Simulation summary

oxygen vacancy (V_O) close to the interface between amorphous SiO₂ and amorphous InGaZnO₄ (model 2), 4.4 Å deep in the a-SiO₂ layer measured from interface 1, bonded to 2 Si / TASK (remark: one site in one model; shallow levels aren't counted; a nearby site is lower; a lower state of another sort isn't counted) / stable charge with the Fermi level at the VBM of amorphous InGaZnO4: 2 e / stable charge with the Fermi level at the CBM of amorphous InGaZnO4: 0.00 e